| Crystal | Symmetry | Case | Functional | Remark | Result |
|---|---|---|---|---|---|
| Ca6N3I2Br | P-3m1 | - | Boltzmann equation in r²SCAN | - | relative coherence contribution to the lattice thermal conductivity at 300 K (BTE, r2SCAN) 4.67 %; max-to-min anisotropy ratio of the phonon thermal conductivity at 300 K from r²SCAN BTE calculations 2.16; lowest directional κ_L at 300 K (r2SCAN, phonon BTE) 2.24 W/m-K; average phonon broadening relative to mode frequency at 300 K from the BTE with the r2SCAN functional 3.13 %; orientation-averaged phonon thermal conductivity at 300 K from r²SCAN Boltzmann transport calculations 3.96 W/m-K; direction-averaged κ_L (r2SCAN, 300 K, 20 nm grains) 2.21 W/m-K |
| SnPb4Te5 | R-3m | - | r²SCAN+rVV10 | - | wavenumber of the softest optical phonon 28 1/cm; ω_max(Γ) with LO–TO splitting 130 1/cm |
| AlCuSiSe4 | I-4 | - | Boltzmann equation in r²SCAN+rVV10 | - | max-to-min anisotropy ratio of the phonon thermal conductivity at 300 K from r²SCAN BTE calculations 1.37; lowest directional κ_L at 300 K (r2SCAN, phonon BTE) 5.91 W/m-K; mean fractional phonon linewidth ⟨Γ/ω⟩ at T = 300 K from vdW-corrected r²SCAN 1.2 %; orientation-averaged phonon thermal conductivity at 300 K from r²SCAN Boltzmann transport calculations 6.63 W/m-K |
| β-AuTi3 | - | - | DFT (r2SCAN) | - | formation energy per atom -0.39 eV atom⁻¹ |
| Ru7Mo | P-6m2 | - | isotropic Eliashberg theory in r²SCAN | - | isotropic Eliashberg T_c 2.6 K |
| Sr4LaO(BO3)3 | Cm | - | MPB, on r²SCAN with the gap of HSE06 | - | minimum pitch between two waveguides at 532 nm 1558 nm |
| Ni2SmGe2 (1 0 3) surface | I4/mmm | nonmagnetic calculation | DFT (r2SCAN) | - | surface energy per unit area 1.21 J m⁻² |
| Sn3Mg2O8 | P63mc | - | r²SCAN+U | - | modulus of elasticity in shear 63 GPa; E 163 GPa |
| CuPdLaSi2 | I-4m2 | - | DFT (r2SCAN) | - | bulk modulus 121 GPa |
| Zr4HfScGe4 | P4/m | - | DFT (r2SCAN) | - | total magnetic moment per atom 0.09 μB/atom |
| MgSb2Te4 | R-3m | temperature: 300, grain: 20 | Boltzmann equation in PET-MAD, on a structure that the potential relaxed and DFT didn't | - | relative weight of the Wigner coherence term in κ_lat at 300 K (BTE with an ML interatomic potential) 15.03 %; fractional four-phonon scattering rate Γ_4/Γ_tot of heat-carrying phonons at 300 K from the Boltzmann transport equation (BTE) using an ML interatomic potential 8.3 %; thermal-conductivity-weighted median phonon mean free path at 300 K from the BTE with a machine-learning interatomic potential 14.8 nm; phonon thermal conductivity along a at 300 K from the BTE with MLIP force constants 1.68 W/m-K; κ_L along b at 300 K (BTE, MLIP) 1.68 W/m-K; c-axis κ_lat at 300 K from Boltzmann transport with a machine-learned force field 0.52 W/m-K |
| Hf3Si2 | P4/mbm | (111) surface | DFT (r2SCAN) | - | vacuum work function 4.18 eV |
| DyNaS2 | R-3m | - | hybrid DFT (HSE06) | 4f levels left out | theoretical minimum direct band gap 4.05 eV |
| SiAs4Se8 | F-43m | - | Meep, on r²SCAN+rVV10 with the gap of HSE06 | - | wire-grid extinction ratio (ER) at λ = 193 nm 14.2 dB; wire-grid polarizer transmittance at 193 nm 28 % |
| Bi4O7 | P-1 | - | DFT (r2SCAN) | - | formation energy per atom -1.19 eV atom⁻¹ |
| Ag2ICl2 | Immm | - | DFT (r2SCAN) | - | formation energy per atom -0.49 eV atom⁻¹ |
| IrNiSbO6 | P42nm | - | r²SCAN+U | - | volumetric mass density 7.97 g/cm^3; decomposition energy ΔE_d (compound minus competing phases) 34 meV atom⁻¹ |
| HfC2N4 | Pbcn | - | DFT (r2SCAN) | - | formation energy per atom -0.63 eV atom⁻¹ |
| AgYS2 (10-11) surface | R3m | - | r²SCAN+rVV10 | - | surface energy per unit area 0.66 J m⁻² |
| PbSe2 | P63mc | - | HSE06+D3 | - | theoretical energy gap 0.00 eV |
| jacobsite (Fe2MnO4) | - | - | r²SCAN+U with independent particles and r²SCAN+U's gap | - | difference in optical absorption threshold between polarizations 0.00 eV; ion-clamped dielectric constant within the independent-particle approximation (IPA) 5.86; absorption coefficient at 589 nm 7.54 per μm; maximum theoretical power conversion efficiency (PCE) of a solar absorber layer 30 nm thick 6.4 % |
| orthorhombic W3Lu2O12 | - | - | DFT (r2SCAN) | - | bulk modulus 35 GPa |
| MgNi4O8 | R-3m | temperature: 300, mass of: Mg, mass: 200.0 | Boltzmann equation in the hybrid HSE06, with Mg's mass set to 200 | without scattering by spins, k-mesh untested | average lattice thermal conductivity at 300 K from the Boltzmann transport equation (HSE06, mass of one element changed) 18.61 W/m-K; phonon thermal conductivity κ_ph in the best heat-conducting direction at 300 K from HSE06 Boltzmann transport, with the mass of one atomic species altered 24.43 W/m-K; smallest principal value of the HSE06 BTE lattice thermal conductivity tensor at 300 K with the mass of one element artificially altered 6.98 W/m-K; lattice thermal conductivity anisotropy ratio κ_max/κ_min at 300 K (BTE, HSE06, one element's mass changed) 3.50; average κ_L without isotope scattering at 300 K (HSE06 BTE, one element's mass modified) 19.85 W/m-K; HSE06 phonon BTE thermal conductivity in the a direction at 300 K with a modified mass for one atomic species 24.43 W/m-K |
| CuAl2-type Sn2Fe | - | - | DFT (r2SCAN) | - | bulk modulus 81 GPa |